## NaInS2 (space group I-42d, tetragonal)
strained cells' stresses (r²SCAN+rVV10) results
longitudinal modulus, as AMSET was given it: 40 GPa